Simulation summary

## rhombohedral PtRh3Ca2 in R-3m, rhombohedral, Mg-on-Ca substitution, 1/8 substitution
DFT-r2SCAN results
density of states within about 0.4 eV of the Fermi level: 0.749 states/eV per atom

## Ag7Cu2 in R-3, neutral Cu interstitial, 36-atom cell
DFT-HSE06 results
remark: doubtful
density of states within about 0.4 eV of the Fermi level: 0.202 states/eV per atom